Relaxed structures from a DFT study of these cases:
- bis(cyclopentadienyl)dimethylhafnium adsorbed on a full inhibitor layer of aniline (bound by aniline → C6H6N* + ½ H2; 1.9 per nm²) on bare Ru(0001)
- the reaction [C6H6N]* + HfCp2Me2 → Me* + [C6H6N]Hf(C5H5)2Me* (HfCp2Me2 = bis(cyclopentadienyl)dimethylhafnium) at a full inhibitor layer of aniline (bound by aniline → C6H6N* + ½ H2; 1.9 per nm²) on bare Ru(0001)
- the reaction HfCp2Me2 → C12H15Hf* + H* (by C-H scission; HfCp2Me2 = bis(cyclopentadienyl)dimethylhafnium) at a full inhibitor layer of aniline (bound by aniline → C6H6N* + ½ H2; 1.9 per nm²) on bare Ru(0001)
- bis(cyclopentadienyl)dimethylhafnium adsorbed on a full inhibitor layer of aniline (bound by aniline → C6H6N* + ½ H2; 1.9 per nm²), less one molecule per cell, on bare Ru(0001)
- the reaction HfCp2Me2 → C12H15Hf* + H* (by C-H scission; HfCp2Me2 = bis(cyclopentadienyl)dimethylhafnium) at a full inhibitor layer of aniline (bound by aniline → C6H6N* + ½ H2; 1.9 per nm²), less one molecule per cell, on bare Ru(0001)
- the reaction [C6H6N]* + HfCp2Me2 → Me* + [C6H6N]Hf(C5H5)2Me* (HfCp2Me2 = bis(cyclopentadienyl)dimethylhafnium) at a full inhibitor layer of aniline (bound by aniline → C6H6N* + ½ H2; 1.9 per nm²), less one molecule per cell, on bare Ru(0001)

They can include metastable forms and reference structures, such as a clean host or a free molecule. Learned potentials proposed many of the starting structures, and made any amorphous part.

A slab (C30H34HfN3Ru100), relaxed in r2SCAN+rVV10 with the first 50 atoms held:
168
Lattice="13.485 0 0 -6.7425 11.6784 0 0 0 27.5" pbc="T T F"
Ru 0 1.557 6
Ru 2.697 1.557 6
Ru 5.394 1.557 6
Ru 8.091 1.557 6
Ru 10.788 1.557 6
Ru -1.349 3.893 6
Ru 1.348 3.893 6
Ru 4.045 3.893 6
Ru 6.742 3.893 6
Ru 9.439 3.893 6
Ru -2.697 6.229 6
Ru 0 6.229 6
Ru 2.697 6.229 6
Ru 5.394 6.229 6
Ru 8.091 6.229 6
Ru -4.046 8.564 6
Ru -1.349 8.564 6
Ru 1.348 8.564 6
Ru 4.045 8.564 6
Ru 6.742 8.564 6
Ru -5.394 10.9 6
Ru -2.697 10.9 6
Ru 0 10.9 6
Ru 2.697 10.9 6
Ru 5.394 10.9 6
Ru 1.348 0.779 8.126
Ru 4.045 0.779 8.126
Ru 6.742 0.779 8.126
Ru 9.439 0.779 8.126
Ru 12.136 0.779 8.126
Ru 0 3.114 8.126
Ru 2.697 3.114 8.126
Ru 5.394 3.114 8.126
Ru 8.091 3.114 8.126
Ru 10.788 3.114 8.126
Ru -1.349 5.45 8.126
Ru 1.348 5.45 8.126
Ru 4.045 5.45 8.126
Ru 6.742 5.45 8.126
Ru 9.439 5.45 8.126
Ru -2.697 7.786 8.126
Ru 0 7.786 8.126
Ru 2.697 7.786 8.126
Ru 5.394 7.786 8.126
Ru 8.091 7.786 8.126
Ru -4.046 10.121 8.126
Ru -1.349 10.121 8.126
Ru 1.348 10.121 8.126
Ru 4.045 10.121 8.126
Ru 6.742 10.121 8.126
Ru 2.692 1.563 10.238
Ru 10.797 1.551 10.241
Ru -1.35 3.894 10.226
Ru 4.053 3.893 10.247
Ru 6.744 3.882 10.246
Ru 5.399 6.227 10.225
Ru -1.347 8.556 10.241
Ru 6.747 8.561 10.246
Ru -2.694 10.904 10.228
Ru 5.397 1.548 10.262
Ru -0.005 1.553 10.261
Ru 8.1 1.551 10.256
Ru 1.346 3.902 10.252
Ru 9.442 3.899 10.25
Ru -2.706 6.231 10.264
Ru 0.002 6.217 10.266
Ru 2.697 6.234 10.264
Ru 8.085 6.232 10.275
Ru -4.044 8.564 10.266
Ru 1.35 8.564 10.252
Ru 4.042 8.565 10.26
Ru -5.388 10.903 10.255
Ru -0.004 10.906 10.264
Ru 2.695 10.906 10.254
Ru 5.4 10.896 10.262
Ru 12.174 0.746 12.291
Ru 1.342 0.778 12.295
Ru 4.031 0.832 12.325
Ru 9.426 0.775 12.277
Ru 0.034 3.093 12.318
Ru 2.706 3.118 12.269
Ru 5.409 3.118 12.295
Ru 8.117 3.089 12.269
Ru 10.776 3.099 12.34
Ru 4.05 5.439 12.322
Ru -1.366 5.499 12.347
Ru 9.453 5.457 12.299
Ru -2.68 7.789 12.292
Ru 0.039 7.803 12.281
Ru 2.648 7.823 12.297
Ru 5.402 7.804 12.299
Ru -4.048 10.132 12.321
Ru -1.314 10.083 12.344
Ru 1.372 10.098 12.28
Ru 4.037 10.15 12.333
Ru 6.745 10.155 12.281
Ru 6.777 0.801 12.361
Ru 6.784 5.39 12.352
Ru 1.367 5.465 12.361
Ru 8.102 7.792 12.359
C 2.961 0.029 14.425
C -1.25 2.597 14.427
C -2.471 4.728 14.44
C 5.637 4.699 14.419
C 4.288 6.755 14.405
C 6.782 6.915 14.444
C 5.485 7.565 14.42
C -2.564 9.576 14.434
H 3.808 9.757 14.419
C 5.456 0.041 14.454
C 4.195 0.762 14.46
N 6.61 0.768 14.512
C 0.011 3.289 14.451
C 10.985 3.292 14.487
C 0.023 4.74 14.452
C 4.343 5.331 14.472
N 1.225 5.378 14.506
C -1.236 5.456 14.498
C 6.845 5.47 14.5
N 7.895 7.704 14.505
C -3.814 10.276 14.473
C -1.307 10.268 14.491
H 4.942 11.189 14.577
H 2.048 0.558 14.706
H 12.236 1.546 14.71
H 5.708 3.642 14.69
H 10.104 5.257 14.726
H 3.35 7.234 14.683
H -2.574 8.52 14.713
H 3.149 11.415 14.708
H 7.392 0.158 14.754
H 3.479 4.794 14.845
H 1.075 6.356 14.76
H 8.694 7.139 14.794
H 4.208 1.761 14.882
H 0.881 2.801 14.88
H 10.124 2.795 14.921
H 7.743 5.006 14.897
H -1.225 6.464 14.901
H 5.44 8.545 14.878
H -4.684 9.755 14.855
H -0.44 9.759 14.902
C 3.999 10.741 14.9
H 1.815 9.009 15.403
H 6.768 9.947 15.743
C 1.99 9.162 16.462
H -0.251 0.79 16.637
C 6.431 10.244 16.726
H 9.111 1.223 16.883
H 0.799 10.993 16.908
H 3.377 7.494 16.992
H 10.783 1.743 17.153
C 1.455 10.205 17.248
Hf 3.956 10.586 17.154
C 6.299 11.567 17.201
C 2.822 8.371 17.294
C 10.019 1.023 17.466
H 6.03 8.288 17.704
C 6.036 9.366 17.76
H 9.772 1.26 18.508
C 5.846 11.514 18.538
C 2.774 8.916 18.599
C 1.942 10.055 18.569
C 5.682 10.156 18.887
H 12.382 0.685 19.17
H 1.72 10.707 19.4
H 3.287 8.526 19.465
H 5.363 9.785 19.849

A slab (C30H34HfN3Ru100), relaxed in r2SCAN+rVV10 with the first 50 atoms held:
168
Lattice="13.485 0 0 -6.7425 11.6784 0 0 0 27.5" pbc="T T F"
Ru 0 1.557 6
Ru 2.697 1.557 6
Ru 5.394 1.557 6
Ru 8.091 1.557 6
Ru 10.788 1.557 6
Ru -1.349 3.893 6
Ru 1.348 3.893 6
Ru 4.045 3.893 6
Ru 6.742 3.893 6
Ru 9.439 3.893 6
Ru -2.697 6.229 6
Ru 0 6.229 6
Ru 2.697 6.229 6
Ru 5.394 6.229 6
Ru 8.091 6.229 6
Ru -4.046 8.564 6
Ru -1.349 8.564 6
Ru 1.348 8.564 6
Ru 4.045 8.564 6
Ru 6.742 8.564 6
Ru -5.394 10.9 6
Ru -2.697 10.9 6
Ru 0 10.9 6
Ru 2.697 10.9 6
Ru 5.394 10.9 6
Ru 1.348 0.779 8.126
Ru 4.045 0.779 8.126
Ru 6.742 0.779 8.126
Ru 9.439 0.779 8.126
Ru 12.136 0.779 8.126
Ru 0 3.114 8.126
Ru 2.697 3.114 8.126
Ru 5.394 3.114 8.126
Ru 8.091 3.114 8.126
Ru 10.788 3.114 8.126
Ru -1.349 5.45 8.126
Ru 1.348 5.45 8.126
Ru 4.045 5.45 8.126
Ru 6.742 5.45 8.126
Ru 9.439 5.45 8.126
Ru -2.697 7.786 8.126
Ru 0 7.786 8.126
Ru 2.697 7.786 8.126
Ru 5.394 7.786 8.126
Ru 8.091 7.786 8.126
Ru -4.046 10.121 8.126
Ru -1.349 10.121 8.126
Ru 1.348 10.121 8.126
Ru 4.045 10.121 8.126
Ru 6.742 10.121 8.126
Ru 2.697 1.557 10.241
Ru -1.343 3.891 10.23
Ru 1.352 3.897 10.247
Ru 6.744 3.883 10.246
Ru 9.436 3.896 10.24
Ru 5.393 6.229 10.223
Ru -1.346 8.562 10.244
Ru 1.351 8.564 10.244
Ru 4.037 8.567 10.242
Ru 6.745 8.563 10.242
Ru -5.387 10.902 10.248
Ru -2.695 10.911 10.233
Ru 5.399 1.543 10.278
Ru 0.003 1.554 10.257
Ru 8.092 1.561 10.264
Ru 10.795 1.561 10.251
Ru 4.05 3.883 10.252
Ru -2.704 6.227 10.261
Ru 0.005 6.215 10.264
Ru 2.699 6.229 10.258
Ru 8.08 6.227 10.275
Ru -4.047 8.561 10.258
Ru 0.004 10.904 10.254
Ru 2.704 10.911 10.255
Ru 5.403 10.903 10.255
Ru 9.445 0.747 12.284
Ru 12.165 0.73 12.304
Ru 1.364 0.769 12.288
Ru 6.791 0.764 12.34
Ru 2.718 3.114 12.277
Ru 5.386 3.106 12.289
Ru 8.1 3.087 12.337
Ru 10.797 3.112 12.33
Ru 4.045 5.437 12.32
Ru 6.755 5.421 12.324
Ru -1.354 5.486 12.317
Ru 9.443 5.458 12.291
Ru -2.701 7.774 12.286
Ru 0.026 7.812 12.274
Ru 2.667 7.84 12.302
Ru 5.375 7.841 12.313
Ru 8.092 7.79 12.345
Ru -4.042 10.1 12.337
Ru -1.326 10.093 12.303
Ru 1.402 10.094 12.281
Ru 4.037 10.168 12.29
Ru 6.727 10.161 12.28
Ru 4.038 0.81 12.402
Ru 0.04 3.074 12.351
Ru 1.369 5.477 12.353
C -0.968 2.524 14.44
C -2.428 4.514 14.43
C 5.42 4.954 14.42
C 4.248 7.104 14.394
C 6.729 7.07 14.434
C 5.492 7.818 14.449
C -3.035 9.505 14.372
C -1.657 9.955 14.442
C 2.931 0.162 14.456
C 8.085 2.827 14.453
C 11.191 3.091 14.469
C 0.192 3.351 14.481
C 0.046 4.795 14.451
C -1.279 5.378 14.467
N 1.178 5.541 14.498
C 6.687 5.622 14.462
C 4.191 5.672 14.465
N 7.913 7.74 14.485
C -4.114 10.431 14.48
H 0.545 11.034 14.548
C 4.286 0.63 14.561
C -1.381 11.348 14.598
H 12.617 1.478 14.731
H 5.389 3.895 14.669
H 10.099 4.947 14.718
H 0.94 6.517 14.689
H 8.646 7.077 14.742
H 3.34 7.653 14.656
H -3.23 8.475 14.668
H 2.137 0.845 14.757
H 8.499 1.866 14.752
H 7.064 2.847 14.827
H 3.283 5.209 14.832
H 5.521 8.829 14.844
H -5.071 10.083 14.846
N 6.651 0.067 14.937
H 9.807 0.245 14.927
H 10.399 2.5 14.903
H 1.13 2.976 14.878
H 8.659 3.615 14.945
H 7.536 5.115 14.899
H -1.384 6.376 14.885
H -0.931 9.27 14.864
H 4.474 1.615 14.963
H 2.18 9.507 15.509
C 2.876 11.567 15.935
C 2.427 10.266 16.242
H 5.55 2.711 16.271
Hf 7.333 0.169 16.985
H -0.201 9.121 16.976
C 9.784 0.599 17.145
H 10.121 1.62 17.242
C 5.901 2.233 17.168
H -1.613 10.124 17.336
H 7.864 3.231 17.483
H 4.283 0.785 17.637
C -0.548 9.985 17.553
C 2.342 10.154 17.649
C 7.13 2.51 17.81
C 5.23 1.235 17.897
H 2.028 9.281 18.198
C 2.724 11.392 18.209
H -0.472 9.709 18.609
C 6.031 0.905 19.018
C 7.192 1.703 18.972
H 2.775 11.618 19.263
H 7.996 1.695 19.692
H 5.796 0.165 19.766

A slab (C30H34HfN3Ru100), relaxed in r2SCAN+rVV10 with the first 50 atoms held:
168
Lattice="13.485 0 0 -6.7425 11.6784 0 0 0 27.5" pbc="T T F"
Ru 0 1.557 6
Ru 2.697 1.557 6
Ru 5.394 1.557 6
Ru 8.091 1.557 6
Ru 10.788 1.557 6
Ru -1.349 3.893 6
Ru 1.348 3.893 6
Ru 4.045 3.893 6
Ru 6.742 3.893 6
Ru 9.439 3.893 6
Ru -2.697 6.229 6
Ru 0 6.229 6
Ru 2.697 6.229 6
Ru 5.394 6.229 6
Ru 8.091 6.229 6
Ru -4.046 8.564 6
Ru -1.349 8.564 6
Ru 1.348 8.564 6
Ru 4.045 8.564 6
Ru 6.742 8.564 6
Ru -5.394 10.9 6
Ru -2.697 10.9 6
Ru 0 10.9 6
Ru 2.697 10.9 6
Ru 5.394 10.9 6
Ru 1.348 0.779 8.126
Ru 4.045 0.779 8.126
Ru 6.742 0.779 8.126
Ru 9.439 0.779 8.126
Ru 12.136 0.779 8.126
Ru 0 3.114 8.126
Ru 2.697 3.114 8.126
Ru 5.394 3.114 8.126
Ru 8.091 3.114 8.126
Ru 10.788 3.114 8.126
Ru -1.349 5.45 8.126
Ru 1.348 5.45 8.126
Ru 4.045 5.45 8.126
Ru 6.742 5.45 8.126
Ru 9.439 5.45 8.126
Ru -2.697 7.786 8.126
Ru 0 7.786 8.126
Ru 2.697 7.786 8.126
Ru 5.394 7.786 8.126
Ru 8.091 7.786 8.126
Ru -4.046 10.121 8.126
Ru -1.349 10.121 8.126
Ru 1.348 10.121 8.126
Ru 4.045 10.121 8.126
Ru 6.742 10.121 8.126
Ru 2.691 1.563 10.239
Ru -1.35 3.893 10.227
Ru 4.053 3.892 10.249
Ru 6.744 3.882 10.248
Ru 5.398 6.226 10.222
Ru -1.345 8.557 10.242
Ru 4.04 8.566 10.242
Ru 6.749 8.563 10.247
Ru -2.693 10.903 10.226
Ru 5.399 1.548 10.264
Ru -0.005 1.554 10.256
Ru 8.097 1.553 10.25
Ru 10.798 1.556 10.255
Ru 1.346 3.902 10.251
Ru 9.44 3.899 10.25
Ru -2.707 6.231 10.262
Ru 0.005 6.217 10.268
Ru 2.697 6.231 10.26
Ru 8.083 6.232 10.277
Ru -4.044 8.564 10.266
Ru 1.35 8.566 10.257
Ru -5.387 10.903 10.255
Ru -0.002 10.908 10.264
Ru 2.7 10.91 10.256
Ru 5.401 10.901 10.256
Ru 12.153 0.726 12.31
Ru 1.346 0.778 12.295
Ru 4.029 0.831 12.328
Ru 9.448 0.758 12.29
Ru 0.034 3.085 12.324
Ru 2.704 3.12 12.269
Ru 5.412 3.114 12.295
Ru 8.111 3.087 12.273
Ru 10.774 3.103 12.341
Ru 4.048 5.437 12.318
Ru 6.777 5.398 12.347
Ru -1.361 5.493 12.331
Ru 9.446 5.455 12.3
Ru -2.683 7.784 12.293
Ru 0.035 7.804 12.28
Ru 2.666 7.834 12.301
Ru 5.389 7.819 12.296
Ru -4.045 10.13 12.317
Ru -1.314 10.087 12.333
Ru 1.399 10.104 12.292
Ru 4.041 10.154 12.29
Ru 6.721 10.157 12.285
Ru 6.782 0.794 12.369
Ru 1.363 5.469 12.363
Ru 8.1 7.795 12.359
C 2.955 0.067 14.42
C -1.173 2.549 14.439
C -2.482 4.629 14.447
C 5.571 4.776 14.435
C 4.264 6.858 14.389
C 6.757 6.97 14.445
C 5.472 7.643 14.42
C -2.624 9.585 14.437
C 5.45 0.016 14.452
N 6.622 0.711 14.509
C 4.207 0.767 14.461
C 11.034 3.198 14.492
C 0.052 3.293 14.46
C 0.009 4.745 14.451
C -1.278 5.41 14.485
N 1.187 5.426 14.502
C 4.293 5.43 14.467
C 6.793 5.522 14.499
N 7.888 7.731 14.504
C -1.348 10.242 14.483
C -3.855 10.314 14.472
H 2.055 0.618 14.699
H 12.349 1.498 14.727
H 5.621 3.72 14.711
H 10.073 5.123 14.73
H 3.335 7.36 14.666
H -2.66 8.528 14.711
H 7.384 0.078 14.755
H 3.415 4.914 14.839
H 1.011 6.401 14.751
H 8.672 7.147 14.795
H 5.434 8.644 14.836
H -4.747 9.817 14.839
H 4.246 1.766 14.883
H 10.194 2.658 14.914
H 0.946 2.844 14.879
H 7.679 5.044 14.906
H -1.31 6.418 14.89
H -0.491 9.714 14.892
H 3.75 10.897 14.866
H 2.137 9.112 15.42
C 4.044 11.278 15.837
H 6.093 10.449 16.109
H 8.992 0.764 16.46
C 1.881 9.211 16.483
H 1.142 10.024 16.543
C 5.27 11.034 16.495
C 9.998 0.427 16.669
H 1.382 8.289 16.801
H 3.67 6.839 16.995
H 6.027 8.116 17.129
C 11.979 0.035 17.741
C 10.738 0.703 17.841
C 4.029 7.424 17.828
C 5.264 8.109 17.892
Hf 3.518 9.896 17.871
H 12.77 0.054 18.476
H 10.402 1.295 18.677
C 3.336 7.66 19.035
H 1.474 11.45 19.036
C 5.333 8.762 19.15
H 2.344 7.306 19.273
H 6.158 9.356 19.511
C 2.129 10.676 19.45
H 1.492 9.866 19.823
C 4.143 8.476 19.856
H 2.624 11.114 20.324
H 3.882 8.842 20.836

A slab (C30H34HfN3Ru100), relaxed in r2SCAN+rVV10 with the first 50 atoms held:
168
Lattice="13.485 0 0 -6.7425 11.6784 0 0 0 27.5" pbc="T T F"
Ru 0 1.557 6
Ru 2.697 1.557 6
Ru 5.394 1.557 6
Ru 8.091 1.557 6
Ru 10.788 1.557 6
Ru -1.349 3.893 6
Ru 1.348 3.893 6
Ru 4.045 3.893 6
Ru 6.742 3.893 6
Ru 9.439 3.893 6
Ru -2.697 6.229 6
Ru 0 6.229 6
Ru 2.697 6.229 6
Ru 5.394 6.229 6
Ru 8.091 6.229 6
Ru -4.046 8.564 6
Ru -1.349 8.564 6
Ru 1.348 8.564 6
Ru 4.045 8.564 6
Ru 6.742 8.564 6
Ru -5.394 10.9 6
Ru -2.697 10.9 6
Ru 0 10.9 6
Ru 2.697 10.9 6
Ru 5.394 10.9 6
Ru 1.348 0.779 8.126
Ru 4.045 0.779 8.126
Ru 6.742 0.779 8.126
Ru 9.439 0.779 8.126
Ru 12.136 0.779 8.126
Ru 0 3.114 8.126
Ru 2.697 3.114 8.126
Ru 5.394 3.114 8.126
Ru 8.091 3.114 8.126
Ru 10.788 3.114 8.126
Ru -1.349 5.45 8.126
Ru 1.348 5.45 8.126
Ru 4.045 5.45 8.126
Ru 6.742 5.45 8.126
Ru 9.439 5.45 8.126
Ru -2.697 7.786 8.126
Ru 0 7.786 8.126
Ru 2.697 7.786 8.126
Ru 5.394 7.786 8.126
Ru 8.091 7.786 8.126
Ru -4.046 10.121 8.126
Ru -1.349 10.121 8.126
Ru 1.348 10.121 8.126
Ru 4.045 10.121 8.126
Ru 6.742 10.121 8.126
Ru 2.69 1.562 10.239
Ru 8.098 1.551 10.249
Ru -1.35 3.894 10.226
Ru 1.346 3.902 10.25
Ru 6.746 3.882 10.247
Ru 5.397 6.227 10.224
Ru -1.344 8.557 10.242
Ru 4.04 8.565 10.243
Ru 6.747 8.562 10.249
Ru -2.693 10.901 10.228
Ru 5.399 1.547 10.261
Ru -0.005 1.554 10.253
Ru 10.798 1.554 10.254
Ru 4.054 3.894 10.251
Ru 9.441 3.898 10.252
Ru -2.706 6.232 10.262
Ru 0.005 6.219 10.268
Ru 2.698 6.233 10.261
Ru 8.084 6.233 10.275
Ru -4.044 8.566 10.265
Ru 1.349 8.566 10.259
Ru -5.388 10.904 10.256
Ru -0.002 10.907 10.266
Ru 2.699 10.908 10.256
Ru 5.398 10.9 10.258
Ru 12.148 0.72 12.308
Ru 1.34 0.779 12.297
Ru 4.028 0.83 12.317
Ru 9.449 0.753 12.293
Ru 0.034 3.091 12.312
Ru 2.702 3.119 12.268
Ru 5.411 3.113 12.293
Ru 8.117 3.087 12.271
Ru 10.775 3.101 12.339
Ru 4.051 5.439 12.322
Ru 6.782 5.394 12.343
Ru -1.364 5.499 12.344
Ru 9.451 5.457 12.298
Ru -2.679 7.791 12.29
Ru 0.039 7.804 12.282
Ru 2.663 7.834 12.3
Ru 5.393 7.816 12.307
Ru -4.048 10.133 12.323
Ru 1.396 10.103 12.293
Ru 4.046 10.152 12.291
Ru 6.72 10.157 12.287
Ru 6.777 0.8 12.361
Ru 1.368 5.465 12.359
Ru 8.107 7.792 12.355
Ru -1.314 10.084 12.353
C 2.94 0.03 14.42
C 5.437 0.073 14.445
C 4.167 0.777 14.45
C -1.248 2.589 14.408
C 0.011 3.284 14.44
C -2.474 4.718 14.444
C 0.018 4.737 14.447
C 5.593 4.752 14.423
C 4.303 6.845 14.423
C 6.797 6.934 14.441
C 5.518 7.618 14.433
N 6.582 0.813 14.484
C 10.985 3.282 14.485
C -1.242 5.449 14.496
N 1.218 5.377 14.499
C 4.32 5.418 14.475
C 6.823 5.487 14.493
N 7.93 7.692 14.492
C -2.557 9.595 14.454
C -3.818 10.279 14.479
C -1.307 10.299 14.502
H 2.021 0.548 14.705
H 12.246 1.532 14.674
H 5.635 3.693 14.691
H 10.1 5.243 14.734
H 3.378 7.348 14.708
H -2.557 8.54 14.736
H 7.368 0.248 14.81
H 1.072 6.355 14.756
H 8.718 7.109 14.777
H 4.168 1.778 14.869
H 0.878 2.797 14.875
H 10.123 2.787 14.919
H 3.444 4.903 14.852
H 7.707 5 14.895
H -1.234 6.457 14.901
H 5.512 8.616 14.853
H -4.688 9.759 14.865
H -0.427 9.813 14.916
H 10.288 0.596 15.094
H 3.676 9.621 15.142
H 6.044 11.036 15.269
C 3.121 10.227 15.844
C 3.05 11.644 15.821
C 6.239 11.057 16.337
H -0.5 1.559 16.822
C 8.934 0.376 16.866
H 6.378 8.895 16.857
C 2.313 9.768 16.906
C 13.092 0.534 17.147
H 8.68 1.394 17.119
H 2.182 8.74 17.209
C 6.406 9.928 17.171
C 1.746 10.898 17.541
Hf 4.266 11.036 17.913
H 1.114 10.881 18.416
C 13.352 0.117 18.474
C 6.645 10.386 18.489
H 10.803 2.071 18.778
H 4.242 8.439 19.102
H -0.002 0.767 19.324
C 10.6 1.105 19.256
C 3.954 9.438 19.45
H 6.809 9.762 19.352
H 9.56 1.128 19.596
H 2.91 9.376 19.773
H 11.236 1.057 20.145
H 4.561 9.647 20.337

A slab (C30H34HfN3Ru100), relaxed in r2SCAN+rVV10 with the first 50 atoms held:
168
Lattice="13.485 0 0 -6.7425 11.6784 0 0 0 27.5" pbc="T T F"
Ru 0 1.557 6
Ru 2.697 1.557 6
Ru 5.394 1.557 6
Ru 8.091 1.557 6
Ru 10.788 1.557 6
Ru -1.349 3.893 6
Ru 1.348 3.893 6
Ru 4.045 3.893 6
Ru 6.742 3.893 6
Ru 9.439 3.893 6
Ru -2.697 6.229 6
Ru 0 6.229 6
Ru 2.697 6.229 6
Ru 5.394 6.229 6
Ru 8.091 6.229 6
Ru -4.046 8.564 6
Ru -1.349 8.564 6
Ru 1.348 8.564 6
Ru 4.045 8.564 6
Ru 6.742 8.564 6
Ru -5.394 10.9 6
Ru -2.697 10.9 6
Ru 0 10.9 6
Ru 2.697 10.9 6
Ru 5.394 10.9 6
Ru 1.348 0.779 8.126
Ru 4.045 0.779 8.126
Ru 6.742 0.779 8.126
Ru 9.439 0.779 8.126
Ru 12.136 0.779 8.126
Ru 0 3.114 8.126
Ru 2.697 3.114 8.126
Ru 5.394 3.114 8.126
Ru 8.091 3.114 8.126
Ru 10.788 3.114 8.126
Ru -1.349 5.45 8.126
Ru 1.348 5.45 8.126
Ru 4.045 5.45 8.126
Ru 6.742 5.45 8.126
Ru 9.439 5.45 8.126
Ru -2.697 7.786 8.126
Ru 0 7.786 8.126
Ru 2.697 7.786 8.126
Ru 5.394 7.786 8.126
Ru 8.091 7.786 8.126
Ru -4.046 10.121 8.126
Ru -1.349 10.121 8.126
Ru 1.348 10.121 8.126
Ru 4.045 10.121 8.126
Ru 6.742 10.121 8.126
Ru -0.008 1.558 10.247
Ru 2.684 1.564 10.236
Ru -1.349 3.895 10.227
Ru 4.053 3.89 10.244
Ru 6.747 3.882 10.245
Ru 9.443 3.9 10.25
Ru 5.398 6.221 10.218
Ru -1.349 8.557 10.236
Ru 4.042 8.569 10.234
Ru 6.75 8.56 10.239
Ru -5.387 10.904 10.246
Ru -2.694 10.897 10.22
Ru 5.404 10.89 10.248
Ru 5.398 1.549 10.252
Ru 8.096 1.549 10.265
Ru 10.788 1.55 10.253
Ru 1.341 3.903 10.251
Ru -2.708 6.235 10.263
Ru 0 6.218 10.264
Ru 2.691 6.23 10.258
Ru 8.085 6.23 10.271
Ru -4.046 8.562 10.26
Ru 1.345 8.569 10.265
Ru 0.003 10.9 10.281
Ru 2.714 10.895 10.274
Ru 1.343 0.787 12.295
Ru 4.013 0.835 12.29
Ru 6.731 0.818 12.336
Ru 9.431 0.774 12.332
Ru 12.175 0.771 12.289
Ru 0.025 3.09 12.33
Ru 2.697 3.125 12.262
Ru 5.404 3.117 12.287
Ru 8.12 3.102 12.271
Ru 10.786 3.115 12.327
Ru 4.044 5.439 12.317
Ru 6.781 5.389 12.345
Ru 9.452 5.461 12.297
Ru -2.687 7.8 12.286
Ru 0.018 7.805 12.275
Ru 2.668 7.794 12.274
Ru 5.396 7.793 12.272
Ru -4.068 10.13 12.312
Ru -1.335 10.097 12.347
Ru 1.379 10.097 12.34
Ru 6.745 10.132 12.294
Ru -1.371 5.513 12.352
Ru 1.365 5.476 12.356
Ru 8.094 7.789 12.353
Ru 4.011 10.11 12.432
H 5.393 10.874 13.327
C 3.041 10.545 14.233
C 2.79 0.043 14.377
C 5.281 0.159 14.405
C 3.998 0.824 14.421
N 6.405 0.939 14.424
C 5.639 4.663 14.422
C -2.438 4.822 14.412
C 4.266 6.698 14.369
C 6.754 6.895 14.432
C 5.45 7.529 14.382
H 10.518 0.966 14.52
C -1.196 2.699 14.469
C 0.053 3.396 14.468
C 11.028 3.382 14.472
C 0.052 4.847 14.455
C 4.34 5.279 14.465
N 1.247 5.492 14.509
C 6.835 5.452 14.498
C -1.211 5.554 14.495
N 7.862 7.693 14.491
C -2.648 9.643 14.451
C -3.923 10.294 14.469
C -1.416 10.382 14.477
H 3.324 7.171 14.638
H 1.851 0.535 14.652
H 5.725 3.607 14.694
H 10.129 5.344 14.691
H 1.078 6.478 14.719
H -2.62 8.593 14.748
C 9.821 0.196 14.817
H 7.196 0.409 14.781
H 12.313 1.665 14.795
H 3.97 1.832 14.825
H 3.482 4.736 14.844
H 8.662 7.135 14.791
H 5.377 8.523 14.803
H -4.786 9.753 14.839
H 0.928 2.919 14.899
H 10.169 2.91 14.937
H 7.741 5.003 14.894
H -1.208 6.568 14.885
H -0.531 9.927 14.904
H 1.878 8.778 14.993
C 2.138 9.823 15.096
H 6.174 11.573 15.234
H 6.609 9.903 15.526
C 8.939 0.281 15.925
C 6.094 10.764 15.964
C 1.626 10.686 16.11
H 8.736 1.161 16.516
Hf 4.014 10.47 16.75
H 3.36 7.366 16.76
H 6.679 11.054 16.848
H 0.901 10.423 16.867
H 5.949 7.981 17.119
H 11.123 1.512 17.271
C 3.75 8.091 17.457
C 5.115 8.393 17.667
C 10.946 0.674 17.957
C 2.987 8.867 18.366
H 1.914 8.845 18.472
H 11.809 0.607 18.627
H 10.08 0.939 18.571
C 5.194 9.359 18.692
C 3.882 9.651 19.127
H 6.098 9.824 19.053
H 3.613 10.361 19.892
